tetragonal Ca$_4$MgIr$_2$ICl (#140) by PBEsol => mass density 5.44 g/cm³, signed distance to the hull of all other phases (positive above) 39 meV/atom, total DOS at the Fermi energy 0.46 per eV per atom
hexagonal Ta$_4$IrC$_3$ (#194) by r2SCAN => enthalpy of formation -0.64 eV per atom
triclinic Sr$_{12}$PbBi$_5$PtSc$_5$O$_{36}$ (#1) by r2SCAN with spin-orbit coupling => r2SCAN Rashba fraction of the CBM spin texture 0.00 %, valley splitting at the valence band maximum (r2SCAN) 0.000 meV
Pt4ZnGa4Si3 (R3m) by r2SCAN => V/N 16.7 A^3/atom
(21$\bar{3}$0)-oriented hexagonal Sc$_2$PN surface (#194) by r2SCAN => WF 3.94 eV
monoclinic vanadia (#11) by r2SCAN+D4 => enthalpy of formation -2.46 eV per atom; vs expt.: V2O5 (Pmmn): formation enthalpy = -1552 kJ/mol, or -2.298 eV/atom (298 K)
hexagonal Bi$_2$Ge$_2$Te$_5$ (#164) by HSE06 => computed energy gap 0.91 eV
neodymium aluminate perovskite (#167) by r2SCAN, without spin-orbit coupling, over all directions => electron band mass 0.87 m_0